formula, symmetry, system, theory, remark, result
the gas-phase dissociation WBr3⁺ → WBr2 + Br⁺, -, -, ωB97M-V//ωB97X-D3(BJ), not checked against measurements; a ground state's spin is unsure, 0 K dissociation energy 7.33 eV
"thermal ALD Ir on Ir(111), pulse sequence IrH(CO)4 → O3 → H2", -, "doses: 10 Pa for 2 s then 100 Pa for 10 s then 100 Pa for 10 s, with 5 s purges", a mean-field microkinetic model on rev-vdW-DF2 (worse than guessing on published processes), "this model missed its lab check; the model has no sink for the precursor's carbon, so any that stays limits growth; saturation is unsure, as dense layers rebuild the surface; the film may be impure", T_min of the ALD window (scan range 50–400 °C) 50 °C
alpha-SnO, #129, "substitutional C impurity at the O site (C_O), with the pure elements as reservoirs", rev-vdW-DF2 with HSE06 band edges, an unsure finite-size correction; not checked against measurements, formation energy ΔEf with the Fermi level at the center of the bandgap 6.25 eV; stable charge state q at midgap EF -1 e
W substituting for Si at the coincidence interface of tetragonal WSi2(110) with Ta-terminated WC-type TaN(0001), -, "substituting on the most compressed Si site, one antisite atom per 0.71 nm², matched at 4:9 surface cells, rotated by 0.2°, TaN strained by 3.1% and 2.3%", r²SCAN, "not checked against measurements; an idealized interface, with no sites tried inside the TaN", ΔE_seg from a substitutional site in bulk WSi2 (negative = attractive) -0.43 eV